According to PET-OMat-S (machine-learned potential), Sb$_2$S$_2$Te in I4/mmm has a V/N of 25.9 Å^3/atom.
At the PET-OMAD-S (machine-learned potential) level, ordered Cd$_{0.2}$Zn$_{0.8}$S$_{0.2}$Se$_{0.8}$ in R3m shows a Hill shear modulus of 25.21 GPa, a polycrystalline Young's modulus (Hill) of 66.55 GPa, an elastic constant C$_{11}$ of 98.85 GPa, an elastic constant C$_{12}$ of 43.30 GPa, an elastic constant C$_{13}$ of 38.49 GPa and an elastic constant C$_{33}$ of 115.8 GPa.